Calculated properties

r2SCAN meta-GGA predicts that Tl2Cu(SeO4)2·6H2O (P21/c) has a ΔE to next VB (same spin) of 0.00 eV and an absolute energy difference between the majority- and minority-spin VBMs of 0.59 eV.
r2SCAN+rVV10 gives Rb2Tl3GaBr6 (C2/m) a magnitude of the Ga quadrupole coupling constant of 5.45 MHz and a highest pure quadrupole resonance frequency of gallium of 2.75 MHz.
r2SCAN meta-GGA gives La4Rh3Ge (Pmm2) an electron occupation of the 4s subshell per germanium atom of 1.3, a normalized first moment of the occupied Ge 4s projected density of states about EF of -8.35 eV, an electron occupation of the 4p subshell per germanium atom of 2.9 and a normalized first moment of the occupied Ge 4p projected density of states about EF of -2.17 eV.
r2SCAN meta-GGA predicts that Ba2PaVO6 (Fm-3m) has a magnitude of the V quadrupole coupling constant of 9.31 MHz, a highest pure quadrupole resonance frequency of vanadium of 2.00 MHz, an oxygen electric field gradient (Vzz) of -1.03 ×10²¹ V/m², an asymmetry parameter of the electric field gradient at O of 0.03, a magnitude of the O quadrupole coupling constant of 0.640 MHz and a highest pure quadrupole resonance frequency of oxygen of 0.192 MHz.